* amorphous HfO2 with 6.7 OH per nm², reaction O-[C3H9Si]* + HfCp2Cl2 → O-Hf(C5H5)2Cl* + [C3H9Si]Cl (HfCp2Cl2 = dichlorobis(cyclopentadienyl)hafnium) at a full inhibitor layer of (dimethylamino)trimethylsilane (bound by SiMe3(NMe2) + H* → SiC3H9* + C2H7N; 2.5 per nm²), 1.19 nm² cell, gas at 10 Pa: transition-state theory on optB88-vdW//r²SCAN+rVV10 (remark: not checked against measurements; a higher saddle may lie on the way; an unconfirmed saddle; one patch of a glass that a learned potential made; with estimated vibrations) log10 of the rate constant of the reaction from the adsorbed state in s⁻¹ (250 °C) -20.1
* AlMe2(OiPr) adsorbed on a free monolayer of h-BN, intact molecule, surface coverage 0.74 nm^-2: RPBE-D3//r²SCAN+rVV10 (remark: not checked against measurements; counts from the monomer, though the vapour can be largely dimers) adsorption energy (negative if bound) -0.47 eV
* bare Ru(0001) versus amorphous Al2O3 with 7.2 OH per nm², initial uptake of trimethylaluminium after the inhibitor aniline (100 Pa; a full layer wherever it stays), precursor at 10 Pa: transition-state theory on rev-vdW-DF2//r²SCAN+rVV10 (no better than guessing on published processes) (remark: this method missed its lab check on sticking probabilities; first steps on ideal surfaces, not a film's selectivity; one patch of a glass that a learned potential made; the slab has a lower form; this approach missed its lab check on selectivity; uptake on Ru(0001) may be too high) log10 of the uptake rate on Ru(0001) over that on Al2O3 (150 °C) 0.0, log10 of the uptake rate on Ru(0001) over that on Al2O3 (250 °C) 0.0, log10 of the uptake rate on Ru(0001) over that on Al2O3 (350 °C) 0.0
* bare W(110) surface, (cyclopentadienyl)tris(dimethylamido)hafnium adsorbed on a full inhibitor layer of butylamine (bound by BuNH2 → C4H10N* + ½ H2; 6.1 per nm²), less one molecule per cell,, in-plane cell area 1.48 nm², pressure of the gas 10 Pa: transition-state theory on rev-vdW-DF2//r²SCAN+rVV10 (remark: not checked against measurements; with estimated vibrations) log10 of the equilibrium fractional coverage by the intact molecule, ignoring reactions (250 °C) -10.0